| compound | method | remark | computed Eg (insulator) [eV] |
|---|---|---|---|
| Ge with an a-Hf₀.₉Si₀.₁O₂ overlayer | dielectric-dependent PBE0 | a learned potential made the glass; this method failed its lab check | 6.479 |
| GaN with an a-Zn₀.₈Si₀.₂O₁.₂ overlayer | dielectric-dependent PBE0 | a learned potential made the glass | 4.396 |
| MoS₂ monolayer with an a-Nb₀.₉Si₀.₁O₂.₄₅ overlayer | dielectric-dependent PBE0 | a learned potential made the glass; this method failed its lab check | 5.220 |
| In₂AsP with an a-SiO₁.₄₅N₀.₃₆ overlayer | dielectric-dependent PBE0 | a learned potential made the glass; this method failed its lab check | 7.398 |
| GaN with an a-La₀.₇Ca₀.₃O₁.₃₅ overlayer | dielectric-dependent PBE0 | a learned potential made the glass | 4.938 |
| GaN with an a-Ga₀.₆Zr₀.₄O₁.₇ overlayer | dielectric-dependent PBE0 | a learned potential made the glass | 5.289 |
| GaN with an a-ScSmO₃ overlayer | dielectric-dependent PBE0 | a learned potential made the glass; 4f levels left out | 5.584 |
| 4H-SiC with an a-Si₀.₈Nb₀.₂O₂.₁ overlayer | dielectric-dependent PBE0 | a learned potential made the glass | 7.526 |
| amorphous Hf0.9Ga0.1O1.42N0.35 on 4H-SiC | dielectric-dependent PBE0 | a learned potential made the glass | 4.746 |
| amorphous Hf0.5Sc0.5O1.07N0.46 on GaN | dielectric-dependent PBE0 | a learned potential made the glass | 4.153 |
| Si with an a-Ta₀.₈Sc₀.₂O₁.₆₇N₀.₄₂ overlayer | dielectric-dependent PBE0 | a learned potential made the glass; this method failed its lab check | 4.236 |
| AlGaAs₂ with an a-La₀.₉Tm₀.₁O₁.₅ overlayer | dielectric-dependent PBE0 | a learned potential made the glass; this method failed its lab check; 4f levels left out | 5.081 |
| InGaP₂ with an a-Y₂O₃ overlayer | dielectric-dependent PBE0 | a learned potential made the glass; this method failed its lab check | 5.464 |
| 4H-SiC with an a-P₂Sn₂O₉ overlayer | dielectric-dependent PBE0 | a learned potential made the glass | 6.076 |
| 4H-SiC with an a-YO₀.₉₁N₀.₃₉ overlayer | dielectric-dependent PBE0 | a learned potential made the glass | 3.441 |
| 4H-SiC with an a-Tm₂O₃ overlayer | dielectric-dependent PBE0 | a learned potential made the glass; 4f levels left out | 5.660 |
| Si with an a-AlSmO₃ overlayer | dielectric-dependent PBE0 | a learned potential made the glass; this method failed its lab check; 4f levels left out | 6.227 |
| 4H-SiC with an a-Mg₀.₉Zn₀.₁O overlayer | dielectric-dependent PBE0 | a learned potential made the glass | 5.304 |
| Si with an a-Si₀.₅Zn₀.₅O₀.₉₁N₀.₃₉ overlayer | dielectric-dependent PBE0 | a learned potential made the glass; this method failed its lab check | 4.890 |
| Si with an a-LaTaO₄ overlayer | dielectric-dependent PBE0 | a learned potential made the glass; this method failed its lab check | 5.798 |
| WS₂ monolayer with an a-Sc₀.₇Mg₀.₃O₁.₃₅ overlayer | dielectric-dependent PBE0 | a learned potential made the glass; this method failed its lab check | 5.845 |
| amorphous Hf0.9Zr0.1O1.71N0.19 on Si | dielectric-dependent PBE0 | a learned potential made the glass; this method failed its lab check | 5.141 |
| amorphous Hf0.8In0.2O1.9 on GaN | dielectric-dependent PBE0 | a learned potential made the glass | 4.984 |
| Ge with an a-Mg₀.₈B₀.₂O₀.₈N₀.₂ overlayer | dielectric-dependent PBE0 | a learned potential made the glass; this method failed its lab check | 5.044 |
| GaN with an a-BO₁.₀₉N₀.₂₇ overlayer | dielectric-dependent PBE0 | a learned potential made the glass | 8.368 |
| GaN with an a-Ga₀.₈La₀.₂O₀.₉₁N₀.₃₉ overlayer | dielectric-dependent PBE0 | a learned potential made the glass | 3.602 |
| InGaAs₂ with an a-TiO₂ overlayer | dielectric-dependent PBE0 | a learned potential made the glass; this method failed its lab check | 4.660 |
| InGaAs₂ with an a-Sc₀.₉Ta₀.₁O₁.₆ overlayer | dielectric-dependent PBE0 | a learned potential made the glass; this method failed its lab check | 5.753 |
| GaN with an a-SrTiO₃ overlayer | dielectric-dependent PBE0 | a learned potential made the glass | 5.746 |
| GaN with an a-Si₀.₉Ba₀.₁O₁.₉ overlayer | dielectric-dependent PBE0 | a learned potential made the glass | 8.278 |
| 4H-SiC with an a-Sr₀.₆Mg₀.₄O overlayer | dielectric-dependent PBE0 | a learned potential made the glass | 4.930 |
| 4H-SiC with an a-Tb₀.₆Si₀.₄O₁.₇ overlayer | dielectric-dependent PBE0 | a learned potential made the glass; 4f levels left out | 6.613 |